Calculations on Ca3NiAl3Si2 (P-62m, hexagonal) with GGA-PBEsol (remark: without LO-TO splitting) yield a highest optical phonon frequency at Γ of 327 cm-1.
With r²SCAN+rVV10, we obtain for Rh substituting for Ir in Cs3IrO4 (I4/mmm) (1 in 4) a net spin magnetic moment per cell of 8 μ_B and a maximum local spin moment of 0.936 μ_B.